Br2ClRb3 (#63) by DD-r²SCANH -> calculated band gap Eg 7.67 eV
CuNiRuTa (#47), under biaxial strain of -1.6% in the (001) plane by DFT-PBEsol -> electronic density of states near the Fermi level (within about 0.2 eV) 0.186 states/eV per atom, average electron speed at the Fermi level 4.191 10⁵ m/s, strain-induced change in total energy 9.435 meV atom⁻¹, average in-plane stress (σxx + σyy)/2 (tensile > 0) -7.533 GPa
Ca2I6Sr (#174) by DFT (r2SCAN) -> formation energy per atom -1.92 eV per atom
CdHgMg2Te4 (#156) by DFT (r2SCAN) -> conduction-band effective mass 0.11 mₑ
AgNi3 (#221) by SevenNet-0 (machine-learned potential) -> isotropic aggregate VP 4.825 km/s, S-wave velocity of the polycrystalline material 2.177 km/s, elastic Debye temperature θD 314.3 K
S3Sn2Te (#156) by rVV10 (remark: without LO-TO splitting) -> highest phonon wavenumber at q = 0 (without LO–TO splitting) 303 cm^-1
NiPdTi4 (#65), using the Ti4PdAu cell parameters by OFR2 -> calculated band gap Eg 0.00 eV
CuFePd2 (#123), +0.75% axial strain in the [001] direction by HISS (remark: doubtful: it relaxed to a cell whose proportions differ from the given one's by over 8%) -> V/N 14.3 Å³/atom
CdPb2S2Se (#156) by PET-MAD-S 1.6 (machine-learned potential) -> C44 29.00 GPa, polycrystalline Poisson's ratio ν (Hill average) 0.335, isotropic aggregate VP 3.494 km/s, S-wave velocity of the polycrystalline material 1.740 km/s, elastic Debye temperature θD 197.9 K
AuPdSnZr (#216) by MS2 (remark: doubtful: it includes the strain energy of another functional's geometry) -> formation energy per atom -0.63 eV per atom
Zn4Se2STe (Cm) by Stillinger-Weber (force field) -> S-wave velocity of the polycrystalline material 2.587 km/s, elastic Debye temperature θD 300.4 K
Ag2SiSnSr (#107) by DFT-PBEsol -> electrical resistivity at 300 K 12.2 uOhm cm
AlMgNiRu (#216) by DFT (LDA) (remark: without LO-TO splitting) -> highest phonon wavenumber at q = 0 (without LO–TO splitting) 358 cm^-1
AsGaSiTe (#156) by HLE16 -> conduction-band effective mass 0.16 mₑ
Br2CoF2K2 (#12), biaxially strained by +2% in the (001) plane, cell otherwise fixed by hybrid DFT (HSE06) -> max. atomic spin moment ms 2.636 μB, average in-plane stress (σxx + σyy)/2 (tensile > 0) 1.038 GPa
AlAsIn3N3 (#8) by DFT-PBEsol -> wavenumber of the lowest-lying optical phonon at the Brillouin zone centre (negative if imaginary) 87.83 cm^-1
AlCd2NaS4 (#121) by vdW-DF3-opt2 -> conduction-band effective mass 0.20 mₑ
zinc-blende GaN (F-43m), -1% biaxial strain in the (110) plane by rMS-RPBEl -> strain-induced change in total energy 3.101 meV atom⁻¹, average in-plane stress (σxx + σyy)/2 (tensile > 0) -3.974 GPa
In7P4Sb3 (#160) by optB88-vdW -> calculated band gap Eg 0.00 eV
monoclinic AlNbO4 (C2/m) by HISS -> V/N 11.5 Å³/atom
HfV5C3N3 (P3m1) by MACE-MPA-0 (machine-learned potential) -> wavenumber of the lowest-lying optical phonon at the Brillouin zone centre (negative if imaginary) 69.78 cm^-1
AlBrHgS (#156), using the HgAlSCl cell parameters by PET-MAD-S 1.6+D3(BJ) (machine-learned potential) (remark: without LO-TO splitting) -> highest phonon wavenumber at q = 0 (without LO–TO splitting) 529 cm^-1
CdTe4Zn3 (#6) by hybrid DFT (HSE06) -> calculated band gap Eg 1.94 eV
Mg2NiAu3 (R-3m) by DFT (LDA) -> formation energy per atom -0.31 eV per atom